Simulation summary

crystal & space group & case & functional & remark & result \\
\hline
CsRb₃F₈ & Immm & - & GGA-PBEsol & - & bulk modulus K 22 GPa \\
MnFeS3 & P21/m & (010) surface, 9.7 Å film & HSE & doubtful: it includes the strain energy of another functional's geometry & specific surface energy 0.8 J m-2 \\
Hg₄ZnSe₂Te₃ & Cm & neutral point defect V_Hg (site 2 of 4), 30-atom cell, μi = μi(pure element) & HSE & doubtful: it includes the strain energy of another functional's geometry & formation enthalpy 1.7 eV \\
Nb₄SnSe₈ & F-43m & (001) facet, film thickness 15.8 Å & r²SCAN & - & workfunction 4.6 eV \\
Pt₈Ga & I4/mmm & point defect Ni_Pt (next to 2 Ga and 10 Pt), sublattice concentration 1/24 & GGA-PBEsol & doubtful & M_tot per cell 1.368 μB \\
La₃ScO₆ & Amm2 & (010) facet, film thickness 14.0 Å & r²SCAN+D3(BJ) & doubtful: the cell's symmetry or starting geometry may have kept it from a lower structure & specific surface energy 1.8 J m-2 \\
Ir₅InGa₄ & P4/mmm & (110) facet, film thickness 6.3 Å & vdW-DF2 & - & workfunction 4.9 eV \\
Rb₂NaRhCl₆ & P-3m1 & (11-20) facet, film thickness 10.4 Å & HSE & - & specific surface energy 0.2 J m-2 \\
LaNi₂Ga & R-3m & (10-10) facet, film thickness 12.0 Å & HSE & - & DOS near EF (about ±0.2 eV) 0.530 states/eV per atom \\
TiWCoPt & Pmmm & point defect Pb_Pt, sublattice concentration 1/8 & GGA-PBEsol & - & DOS near EF (about ±0.4 eV) 0.874 states/eV per atom \\
orthorhombic BiF₃ & - & (100) facet, film thickness 16.3 Å & HSE12s & - & theoretical energy gap 5.8 eV \\
Ti2FeAl3 & P63/mmc & neutral Al vacancy, 36-atom cell & r²SCAN & doubtful & average outward displacement of the defect's nearest neighbors -0.038 Å; largest host-atom relaxation distance 0.204 Å \\
Sc₂SeSTe & Cm & - & r²SCAN0 & - & theoretical energy gap 1.7 eV \\
BaIrGeO₆ & P312 & (11-20) facet, film thickness 7.7 Å & r²SCAN & not the ground state; doubtful & specific surface energy 0.7 J m-2 \\
LaRh₂B₂N & I4/mmm & - & GGA-PBEsol & - & DOS near EF (about ±0.4 eV) 0.186 states/eV per atom \\
Ti₂TaGe & P4/mmm & (110) facet, film thickness 7.0 Å & HSE12+SOC & - & DOS near EF (about ±0.2 eV) 0.492 states/eV per atom \\
LaCoGe₃ & I4mm & point defect In_Ge (5-fold site), sublattice concentration 1/15 & HSE & - & DOS near EF (about ±0.4 eV) 0.278 states/eV per atom \\
FeCo₄Pt & - & slab model of the (10-10) surface, film thickness ~10 Å & GGA-PBEsol & - & DOS near EF (about ±0.2 eV) 0.915 states/eV per atom; spin polarisation near the Fermi level -61.67 %; maximum spin magnetic moment on a single atom 2.704 μB \\
SnSi₅ & P3m1 & - & DFT-LDA & - & DOS near EF (about ±0.4 eV) 0.107 states/eV per atom \\
Ba₆O₅F & C2/m & (010) facet, film thickness 5.8 Å & HSE & - & theoretical energy gap 0.0 eV \\
Ta₅VC₃ & P3m1 & neutral point defect v_Ta (site 1 of 5), calculated in a cell of 36 atoms & GGA-PBEsol & - & DOS near EF (about ±0.4 eV) 0.465 states/eV per atom \\
NiCu4Al2 & Cm & (010) surface, 3.6 Å film & r²SCAN & doubtful & DOS near EF (about ±0.2 eV) 0.515 states/eV per atom \\
TaPd₇ & C2/m & point defect Li_Pd (next to 8 Pd and 4 Ta), sublattice concentration 1/28 & r²SCAN+D3(BJ)-ATM+SOC & - & DOS near EF (about ±0.4 eV) 0.478 states/eV per atom \\
TaNb₃C₄ & Pm-3m & substitutional vanadium impurity at the tantalum site, sublattice concentration 1/4 & r²SCAN & - & DOS near EF (about ±0.4 eV) 0.359 states/eV per atom \\
clinopyroxene NaFeGe₂O₆ & - & (001) facet, film thickness 10.5 Å & HISS & not the ground state & net magnetization 0.5 μ_B/atom \\
In₃GaP₄ & I2₁2₁2₁ & neutral point defect P_In (site 2 of 3), calculated in a cell of 32 atoms & r²SCAN & doubtful & M_tot per cell 0.221 μB; maximum spin magnetic moment on a single atom 0.027 μB \\
SrPd₂Zn & C2/m & neutral point defect Zn_Pd, calculated in a cell of 36 atoms & HSE & - & DOS near EF (about ±0.4 eV) 0.287 states/eV per atom \\
Mn₆Ge₂P & P-62m & - & DFT-LDA & doubtful: the result may owe much to the strain of another method's geometry & net magnetization 1.8 μ_B/atom \\
Zn₂TiO₄ & Fd-3m & neutral point defect Ti_Zn, calculated in a cell of 28 atoms & MS-B86bl & - & M_tot per cell 2 μB; maximum spin magnetic moment on a single atom 1.135 μB \\
Fe₃ZnC & Pm-3m & - & r²SCAN & - & DOS near EF (about ±0.4 eV) 0.796 states/eV per atom; spin polarisation near the Fermi level -57.71 %; maximum spin magnetic moment on a single atom 2.413 μB \\
PtNi₂Ge₄ & R-3m & (10-11) facet, film thickness 9.8 Å & r²SCAN & - & nearest-neighbor distance averaged over all atoms 2.413 Å; film thickness measured between the outermost atomic centers 8.394 Å; minimum nearest-neighbour distance 2.351 Å \\
Zr3Pt2AuAl3 & P-62m & (10-10) surface, 11.8 Å film & PET-MAD-S 1.6 (machine-learned potential) & - & specific surface energy 2.1 J m-2 \\